Simulation summary

Ti₂MoB₆ (space group P6/mmm), (112̄1) face, sites: 1 by RPA, on RPBE's structures → RPA adsorption energy of Cl -1.32 eV, OH adsorption energy E_ads calculated within the random-phase approximation (RPA) -1.13 eV, atomic chlorine adsorption energy minus OH adsorption energy within the random-phase approximation (RPA) -0.19 eV
Mg2VB4 (space group R-3m), (0001) surface, sites: 1 by RPA, on RPBE's structures → RPA adsorption energy of Cl -1.99 eV, OH adsorption energy E_ads calculated within the random-phase approximation (RPA) -2.07 eV, atomic chlorine adsorption energy minus OH adsorption energy within the random-phase approximation (RPA) 0.08 eV